DFT results

MgZn₂CdO₄ (space group Pmmm, no. 47)
functional: MS-B86bl
remark: doubtful: the cell and its end members may not have kept one structure
energy of mixing from MgCd3O4 and MgZn3O4 in the Pmmm structure: 35.08 meV/atom

MgZnCd₂O₄ (space group Pmmm, no. 47)
functional: r2SCAN
remark: doubtful: it includes the strain energy of another functional's geometry
energy of mixing from MgCd3O4 and MgZn3O4 in the Pmmm structure: 89.68 meV/atom